DFT results

Crystal & Symmetry & System & Method & Remark & Result & expt. \\
\hline
NiCo$_4$Si$_{10}$ & C2/m & - & LDA & - & density of states within about 0.4 eV of the Fermi energy 0.296 states/eV per atom & - \\
Mo$_2$NbTaC$_2$ & P3m1 & - & PBEsol & - & density of states within about 0.4 eV of the Fermi energy 0.406 states/eV per atom & - \\
PtNiGeSi & P21/m & (010) surface, 7.1 Å film & MACE-MPA-0 (machine-learned potential) & - & surface formation energy 1.32 J/m^2 & - \\
iron monoantimonide & P6$_3$/mmc & (11$\bar{2}$0) face, slab thickness = 4.0 Å & PBEsol & doubtful: it includes the strain energy of another functional's geometry & surface formation energy 1.24 J/m^2 & - \\
Al$_3$AsSb$_2$ & P3m1 & neutral aluminum vacancy (site 3 of 6), supercell size: 48 atoms & r2SCAN & doubtful: the moment doesn't fit the electron count, so bands are partly filled on this k-mesh & total spin moment m$_s$ of the cell 0.873 μB; largest on-site spin moment 0.223 μB & - \\
InGa2Al2As5 & Cm & (010) surface, 6.2 Å film & PBE & - & calculated minimum direct energy gap 0.668 eV & - \\
AlScYN$_3$ & P3m1 & (11$\bar{2}$0) face, slab thickness = 6.4 Å & PET-OMAD-S+D3(BJ) (machine-learned potential) & - & surface formation energy 2.66 J/m^2 & - \\
Zn$_2$Cd$_3$S$_3$TeSe & P1 & - & PBEsol & - & mass density 5.197 g/cm^3; average nearest-neighbor distance ⟨d$_{NN}$⟩ 2.448 Å; lattice constant a 7.052 Å; b 8.223 Å; lattice constant c 9.302 Å; average distance from Se to its 4 nearest neighbors 2.589 Å & - \\
AlGa5N6 & P31m & - & HSE06@PBE & - & calculated minimum direct energy gap 3.336 eV & - \\
alpha-lead(IV) oxide & Pbcn & neutral oxygen self-interstitial, Pb-rich environment, 24 atoms per supercell & SevenNet-l3i5 (machine-learned potential) & - & formation energy E$_f$ 2.74 eV & - \\
NiPtCoFe & P4mm & (110) face, slab thickness = 7.3 Å & LDA & doubtful & surface formation energy 2.66 J/m^2 & - \\
NbW2S5Se & Cm & sheet, 1 layer & PBE+D3(BJ) & - & E$_f$ -0.84 eV/atom & - \\
ZrSSe & P6$_3$mc & atomically thin sheet, number of layers: 1 & r2SCAN & doubtful: it includes the strain energy of another functional's geometry & E$_f$ -1.50 eV/atom & - \\
Ti5Al2C3 & R-3m & Hf substituting for Ti (site 1 of 3), 1 in 20 & LDA & - & lattice constant a 3.036 Å; lattice constant c 47.92 Å; mean dopant–neighbour distance over the 6 closest atoms 2.220 Å; atomic volume change ΔΩ/Ω$_0$ 1.221 % & - \\
NiFeO$_2$ & P4/mmm & - & PBE & - & mass density 6.225 g/cm^3; average nearest-neighbor distance ⟨d$_{NN}$⟩ 2.106 Å; average distance from Fe to its 6 nearest neighbors 2.138 Å; average distance from Ni to its 6 nearest neighbors 2.138 Å & - \\
pyrite-type platinum diantimonide & Pa$\bar{3}$ & (111) face, slab thickness = 7.5 Å & PBEsol & doubtful: the cell's symmetry or starting geometry may have kept it from a lower structure & work function Φ 4.60 eV & - \\
PtSnS$_2$Se$_2$ & P2/m & neutral platinum on the selenium site, supercell size: 24 atoms, reference: pure elements & PET-MAD-S 1.6+D3(BJ) (machine-learned potential) & - & formation energy E$_f$ 1.80 eV & - \\
Ta$_5$ZrC$_6$ & P$\bar{3}$m1 & - & PBE & - & density of states within about 0.4 eV of the Fermi energy 0.299 states/eV per atom & - \\
Ge$_2$AsP & - & atomically thin sheet & PBE & - & lattice constant a 3.735 Å; b 21.83 Å; average nearest-neighbor distance ⟨d$_{NN}$⟩ 2.415 Å; vertical height h between the lowest and highest atoms 5.039 Å; average distance from Ge to its 4 nearest neighbors 2.447 Å & - \\
AlCoAg & I4mm & - & PBE & doubtful: it includes the strain energy of another functional's geometry & E$_f$ -0.05 eV/atom & - \\
BSbO$_4$ & I$\bar{4}$ & - & r2SCAN & - & E$_f$ -1.78 eV/atom & - \\
Ba2ZrTiO6 & Fm-3m & neutral Ti vacancy, 40-atom cell, from the pure elements & PBE & - & formation energy E$_f$ 14.94 eV & - \\
Li2AgF6 & P42/mnm & (100) surface, 4.7 Å film & PBEsol & - & density of states within about 0.2 eV of the Fermi energy 0.625 states/eV per atom & - \\
antimony sulfide & Pnma & atomically thin sheet, number of layers: 1 & PBE+D3(BJ) & - & E$_f$ -0.24 eV/atom & - \\
CsCl-type AuLu & - & (110) face, slab thickness = 14.8 Å & WC & doubtful & density of states within about 0.2 eV of the Fermi energy 0.667 states/eV per atom & - \\
ZrHfS$_3$Se & P3m1 & selenium-site phosphorus, 1 in every 4 substituted & PBE+D3(BJ) & - & substitution energy 2.09 eV & - \\
alpha-tin & - & - & PBEsol & - & bulk modulus B 42 GPa & bulk modulus = 42.6 GPa (α (diamond cubic)) \\
In5GaN6 & P31m & (10-10) surface, 15.6 Å film & r²SCAN+D3(BJ) & - & CBM depth below vacuum 4.80 eV & - \\
ZrZn$_4$P$_2$As$_2$ & P4/mmm & - & PBE & - & lattice constant a 3.971 Å; lattice constant c 11.49 Å & - \\
Sb$_4$S$_3$Te$_3$ & P1 & tellurium-site bismuth (site 3 of 3), 1 in every 9 substituted & PBE+D3(BJ) & - & substitution energy 0.54 eV & - \\
Al$_2$Ga$_2$Sb$_3$Bi & Pmm2 & - & r2SCAN & - & atomic volume 29.9 Å³ per atom & - \\
Mg$_2$CaSb$_2$ & P$\bar{3}$m1 & - & PBE & - & calculated band-gap energy 0.82 eV & - \\